DFT results

With DFT-PBE, we obtain for a 2D slab of Pb<sub>3</sub>SO<sub>6</sub> a conduction band minimum below the vacuum level of 3.15 eV.
Calculations on a 2D slab of HfNI (+2% biaxial strain in its plane) with rSCAN yield a conduction band minimum below the vacuum level of 4.12 eV.
With DFT (r2SCAN), we obtain for a 2D slab of NbSI<sub>2</sub> a conduction band minimum below the vacuum level of 4.75 eV.
With DFT-PBEsol, we obtain for a 2D slab of BiSb<sub>3</sub>Te<sub>6</sub> (+1.5% biaxial strain in its plane) a conduction band minimum below the vacuum level of 4.57 eV.